Calculated properties

According to r2SCAN0, monoclinic Cu$_2$ZnIn$_2$S$_5$ in Cm, No. 8 has a calculated E$_{gap}$ of 2.06 eV. At the HISS level, a (111)-oriented slab of Pt (roughly 9 Å in thickness, outermost Pt sites occupied by Ni) shows a calculated E$_{gap}$ of 0.00 eV. According to HISS+SOC, a (11-20)-oriented trigonal W$_2$MoSiC$_4$ surface in P3m1, No. 156 (4.7 Å thick film) has a calculated E$_{gap}$ of 0.51 eV. At the mBEEF level, a (001)-oriented orthorhombic Ni$_2$SnAs surface in Pmmn, No. 59 (13.0 Å thick film) shows a calculated E$_{gap}$ of 0.00 eV.